According to ωB97M-V//r²SCAN+rVV10, the reaction O-Hf(C5H5)(NMe2)2* + H → O-Hf(C5H5)(NMe2)* + HNMe2 (ligand's removal by a hydrogen atom; following O-H* + HfCp(NMe2)3 → O-Hf(C5H5)(NMe2)2* + HNMe2; the grafted Hf is bonded to one O of the surface) on hydroxylated α-cristobalite SiO2(101) with 4.9 single silanols per nm² (A = 1.63 nm² per surface cell) (remark: not checked against measurements; the surface has already gained unpaired spins) has an activation barrier relative to the adsorbed state of 0.24 eV.